DFT results

RuSiY (space group #129) by optB86b-vdW -> DOS near E_F (about ±0.2 eV) 0.653 states/eV per atom
C4Ti2VW(010) (space group #12), 4.5 Å slab by PBEsol -> DOS near E_F (about ±0.2 eV) 0.538 states/eV per atom
Hf3Mn2Pd(110) (space group #123), 9.0 Å slab by HSE06 -> DOS near E_F (about ±0.2 eV) 0.445 states/eV per atom, spin polarisation near the Fermi level 5.57 %
ordered ScTe0.5Se0.5(11-20) (space group #187), 7.7 Å slab by v2-sregTM -> DOS near E_F (about ±0.2 eV) 0.836 states/eV per atom
In2Pd2Zn, (100)-cut slab, around 10 Å in thickness, indices relative to the ordered structure's axes by r²SCAN -> DOS near E_F (about ±0.2 eV) 0.415 states/eV per atom
AgAuHf(100) (space group #129), 10.3 Å slab by TM (remark: doubtful) -> DOS near E_F (about ±0.2 eV) 0.536 states/eV per atom
Ca3In4Mg(110) (space group #123), 10.5 Å slab by HSE06 (remark: doubtful: the cells may differ in a second way, such as a distortion that only some of them made, so their differences needn't come from the stated change) -> DOS near E_F (about ±0.2 eV) 0.403 states/eV per atom
InIr4Y5(110) (space group #123), 9.4 Å slab by rev-vdW-DF2 (remark: doubtful) -> DOS near E_F (about ±0.2 eV) 0.640 states/eV per atom
B2Ni3Pt2 (space group #12) by r²SCAN -> DOS near E_F (about ±0.2 eV) 0.452 states/eV per atom
NbSiTa(110) (space group #69), 8.8 Å slab by HSE06 -> DOS near E_F (about ±0.2 eV) 0.512 states/eV per atom
AgPdSr2(110) (space group #123), 10.6 Å slab by r²SCAN (remark: doubtful) -> DOS near E_F (about ±0.2 eV) 0.522 states/eV per atom
Ni4Ta3(100) (space group #139), 6.3 Å slab by r²SCAN -> DOS near E_F (about ±0.2 eV) 0.954 states/eV per atom